| compound | symmetry | system | method | remark | E_vac − E_CBM [eV] |
|---|---|---|---|---|---|
| (11-20)-oriented CsBiSTe surface | R3m | 13.0 Å thick layer | DFT-r2SCAN | - | 2.26 |
| (010)-oriented ordered Ga0.2Al0.8P0.8As0.2 surface | Cm | 5.8 Å thick layer | DFT-PBEsol | - | 5.20 |
| KCaAs | P4/nmm | (100) surface, 7.6 Å film | TASK | - | 0.71 |
| (110)-oriented KAgC2 surface | P4/mmm | 6.0 Å thick layer | DFT-r2SCAN | - | 2.25 |
| BiInSb2Te6 | - | 2D form | HLE17 | doubtful | 5.76 |
| (010)-oriented VInF3 surface | C2/m | 8.0 Å thick layer | DFT-HSE06 | - | 3.66 |
| Sb6S4Se2Te3 | - | sheet | DFT-PBEsol | doubtful | 4.42 |
| TiSn4S9Se | Cm | sheet, 1 layer | DFT (LDA) | - | 6.00 |